Task: estimate the DFT-PBEsol result for the neutral point defect O_i in MnGa4Al [I4/mcm] (24-atom cell).
Answer: electronic density of states near the Fermi level (within about 0.4 eV) 0.565 states/eV per atom, spin polarization near the Fermi level -12.84 % and maximum site-projected spin moment 1.228 Bohr magnetons

Q: What does PET-OMat-S (machine-learned potential) give for HgInPSe [R3m] (remark: without LO-TO splitting)?
A: The highest Γ-point phonon frequency is 285 cm^-1.

Task: estimate the PET-OMat-S (machine-learned potential) result for La3PSe2 [C2/m].
Answer: formation energy per atom -1.92 eV per atom

Task: estimate the vdW-DF-cx result for a film with its surfaces parallel to the (100) planes of ScAu8Ag2 (about 14 Å thick (on the ordered crystal's own axes)) (remark: doubtful).
Answer: electronic density of states near the Fermi level (within about 0.2 eV) 0.288 states/eV per atom

Q: What does PET-OMAD-S (machine-learned potential) give for K2SiH6 [P-3m1]?
A: The volume is 11.9 Å^3/atom.

Task: estimate the mBEEF result for ordered Al0.8Ga0.2P0.4As0.6 [Cm].
Answer: hole eff. mass (directional harmonic avg.) 0.382 m_0

Task: estimate the DFT (r2SCAN) result for Na2Li2ZrS3O [Cm] (remark: doubtful: the cell and its end members may not have kept one structure).
Answer: alloy formation enthalpy from the C2/m parent compounds Na2Li2ZrO4 and Na2Li2ZrS4 -2.546 meV per atom

Task: estimate the DFT-PBEsol result for ordered Hf0.75Zr0.25PdGe [Cm].
Answer: volume 17.1 Å^3/atom

Task: estimate the MACE-MPA-0+D3(BJ) (machine-learned potential) result for ordered Sn0.5Si0.5O2 [Cc].
Answer: formation energy per atom -2.22 eV per atom

Task: estimate the r2SCAN+D3(BJ)-ATM result for a neutral In vacancy in InAl3P4 [P-4m2] (64-atom cell, from the pure elements).
Answer: defect formation enthalpy ΔHf 4.53 eV

Q: What does hybrid DFT (HSE06) give for the point defect Si_Ga in TaV2Ga [P4/mmm] (1 in 8)?
A: The electronic density of states near the Fermi level (within about 0.4 eV) is 0.591 states/eV per atom.

Task: estimate the TASK result for Li2CaI4 [C2/m].
Answer: theoretical minimum direct band gap 5.626 eV

Task: estimate the DFT (r2SCAN) result for ordered Y2Ni4Al0.5Ga0.5Ge3 [I-42m].
Answer: D_calc 7.158 g cm⁻³, mean NN distance 2.496 angstrom, unit-cell parameter a 5.677 angstrom, unit-cell parameter c 19.55 angstrom, mean nearest-neighbour (NN) distance of gallium for a coordination number of 4 2.390 angstrom and mean nearest-neighbour (NN) distance of aluminum for a coordination number of 4 2.387 angstrom

Q: What does vdW-DF-cx give for a film with its surfaces parallel to the (11-20) planes of LaNiSi2 (about 8 Å thick (on the ordered crystal's own axes))?
A: The electronic density of states near the Fermi level (within about 0.2 eV) is 0.412 states/eV per atom.

Q: What does DFT (r2SCAN) give for TiAg2(10-11) surface [P6/mmm] (11.1 Å film)?
A: The electronic density of states near the Fermi level (within about 0.2 eV) is 0.864 states/eV per atom.

Task: estimate the r2SCAN+D3(BJ)-ATM result for RhZn7 [Fm-3m].
Answer: electronic density of states near the Fermi level (within about 0.4 eV) 0.323 states/eV per atom